orthorhombic ordered PbSe0.5S1.5 [Cmmm] / DFT (r2SCAN) / energy per atom referenced to the Fmm2 atomic arrangement: -1.944 meV/atom
orthorhombic Ag3ZrSe4 [Pmm2] / DFT (r2SCAN) (remark: doubtful: it includes the strain energy of another functional's geometry) / energy per atom referenced to the Fmm2 atomic arrangement: 30.08 meV/atom
orthorhombic ordered AgGe0.5Si0.5Te2 [Ama2] / DFT (PBEsol) / energy per atom referenced to the Fmm2 atomic arrangement: 33.37 meV/atom
monoclinic Cu2HgSnS2Se2 [C2] / DFT (r2SCAN) / energy per atom referenced to the Fmm2 atomic arrangement: 2.667 meV/atom
Cd2Zn2SeTe3 [Pmm2] / LAK (remark: doubtful: it includes the strain energy of another functional's geometry) / energy per atom referenced to the Fmm2 atomic arrangement: 2.780 meV/atom
monoclinic ordered In0.5Ga0.5Te0.75S0.25 [Cm] / HSE12s (remark: doubtful: it includes the strain energy of another functional's geometry) / energy per atom referenced to the Fmm2 atomic arrangement: 1.208 meV/atom
monoclinic Ag2HgSiSe2Te2 [Cm], Cm-ordered, unlike-pair fraction 50% / DFT (r2SCAN) / energy per atom referenced to the Fmm2 atomic arrangement: -0.096 meV/atom
orthorhombic Na4C4P3N [Pmm2] / CAM-B3LYP (remark: doubtful: it includes the strain energy of another functional's geometry) / energy per atom referenced to the Fmm2 atomic arrangement: -0.733 meV/atom
orthorhombic Li2CdGeSe2Te2 [Aem2] / HSE12s (remark: doubtful: it includes the strain energy of another functional's geometry) / energy per atom referenced to the Fmm2 atomic arrangement: 113.7 meV/atom
monoclinic Ag2HgGeS2Te2 [C2] / DFT (r2SCAN) / energy per atom referenced to the Fmm2 atomic arrangement: -7.599 meV/atom
orthorhombic Cu2ZnTiS2Se2 [Ama2] / optPBE-vdW (remark: doubtful: it includes the strain energy of another functional's geometry) / energy per atom referenced to the Fmm2 atomic arrangement: 67.42 meV/atom
orthorhombic Li2HgSiS2Se2 [Ama2] / hybrid DFT (HSE06) / energy per atom referenced to the Fmm2 atomic arrangement: 12.82 meV/atom